Computed values

manganese diselenide [Pa-3, #205]
functional: DFT (LDA)
magnetic moment: 0.34 Bohr magnetons per atom
experiment: MnSe2 (P-3m1): saturation moment per atom 1.3 μB (monolayer, film, approximate, MBE-grown on GaSe-seeded GaAs)

ordered Sb<sub>2</sub>Se<sub>1.5</sub>Te<sub>1.5</sub> [Pmn2<sub>1</sub>, #31]
functional: PBE+D3
remark: doubtful: the k-points may have missed a band edge, or a crossing of bands
computed E<sub>g</sub>: 0.34 eV
experiment: Sb2Se1.5Te1.5 (alloy): optical gap 0.09 eV (optical properties)